DFT results

With PBEsol ΔSCF on r2SCAN+rVV10 geometries, we obtain for a surface In atom (bonded to 5 O, and to Cl of the adsorbate; 0.8 Å below the adsorbate-free surface's top heavy atom; one of 2 alike) beside reacted SiHCl3 (split into Cl2HSi (on O) and Cl (on In)) on clean bixbyite In2O3(111) surface (adsorbed at an areal density of 0.56/nm²) (remark: its lab check passed, but had no case like this; other products may be lower) a core-level In 3d5/2 binding-energy shift (relative to the substrate's own line) of -0.01 eV.
Calculations on a surface Hf atom (bonded to 6 O, and to Si of the adsorbate; 1.5 Å below the adsorbate-free surface's top heavy atom) beside intact adsorbed SiH2 on hydroxylated m-HfO2(-111) with terminal and bridging OH coverages of 2.3 and 2.3 nm⁻² (adsorbed at an areal density of 0.76/nm²) with HSE06 ΔSCF on r2SCAN+rVV10 geometries (remark: its lab check passed, but had no case like this; its calibration, in a metal, may not carry over; less sure for a transition metal in a compound) yield a core-level Hf 4f7/2 binding energy (from the vacuum level of the adsorbate-free surface, calibrated to one measured line) of 20.90 eV.
With RPBE on r2SCAN geometries, we obtain for dissolved Pd in MoC (P-6m2) (rich limits set by the pure elements or spontaneous vacancies, ignoring other compounds) (remark: the same calculation in r2SCAN missed its lab check; this route is in doubt) an equilibrium activation energy of diffusion by C vacancies, from its most stable site (Mo-rich) of 6.67 eV and an equilibrium activation energy of diffusion by C vacancies, from its most stable site (C-rich) of 7.78 eV.
With TASK, we obtain for interstitial O atom in the vicinity of the a-HfO2/a-InGaZn4O7 interface (depth of 0.1 Å in amorphous HfO2 from interface 2, 1 O neighbor(s) in charge state +2, 2 Hf and 1 In neighbor(s) in charge state -2) (remark: one site in one model; the defect moves or rebonds away from this site; its depth differs with its charge; the same calculation in HSE06 missed its lab check) an effective correlation energy U (charge 0) of 0.16 eV.
Calculations on Hf(NH2)F(ads) → Hf(NH2)(ads) + F(ads) on HfN(100) with mixed Hf/N termination with rev-vdW-DF2 yield a Hf-F distance in the transition state (breaking bond) of 3.52 Å, a magnitude of the transition state's imaginary frequency (rigid slab) of 112 cm-1, a net Bader charge on the adsorbate in the transition state of -0.71 e and a zero-point correction to the forward barrier of -0.02 eV.
Calculations on the breaking of the Ta-O bond in a cluster model of Ta2O5, TaO(OH)2-OTaO(OH)2, on reaction with F⁻ in the aqueous phase (1 additional explicit water molecule(s), 1 M etchant, pathway starting with coordination of the new group to the metal) with r2SCAN-D4/SMD//B3LYP-D4 (remark: this method missed its lab check; in ωB97M-V/SMD it lies below a neighboring minimum, so is no barrier from that side; includes the metal's uptake of water; the metal may hold too few waters; with so few waters the separated reactants lie too high, so the etchant seems too reactive; forms with a further bridge, which can be much lower, were left out) yield a Gibbs energy of the first transition state relative to the separated reactants (Ta-F forms, 25 °C) of -52.6 kJ/mol.
With DFT-r2SCAN, we obtain for one impact of a neutral 15 eV He atom on clean (100) surface of tungsten (normal incidence, impact line 1.16 Å from one top W atom and 1.63 Å from another top W atom, slab at 0 K) (remark: not checked against measurements; one trajectory, not a mean; too near zero to tell its sign) a lasting energy change (of the relaxed slab and whatever left it, at rest, over the untouched slab and the free projectile) of -0.10 eV.
With r2SCAN+rVV10, we obtain for a free-standing (110) film of 6 cation layers cut from rutile (P42/mnm) TiO2 (2×1 cell, bare, doped with 1 Zr for Ti per 38 Å² cell, dopants in the middle layers) (remark: not checked against measurements) a mean change on doping in the bond vectors of cation layer 1 (counted from the surface, mean of both faces) of 0.01 Å, a mean change on doping in the bond vectors of cation layer 2 (counted from the surface, mean of both faces) of 0.01 Å and a mean change on doping in the bond vectors of cation layer 3 (counted from the surface, mean of both faces) of 0.05 Å.